CoO$_3$Y (P2$_1$/m) by r²SCAN+U => ΔH$_f$ -2.61 eV/atom
Ni$_3$Sb$_4$Th$_3$ (I$\bar{4}$3d) by r²SCAN+rVV10 => ΔH$_f$ -1.01 eV/atom
B19 IrW (Pmma) by DFT-r2SCAN => ΔH$_f$ -0.30 eV/atom
Ni$_3$Sc (Pmmn) by DFT-r2SCAN => ΔH$_f$ -0.33 eV/atom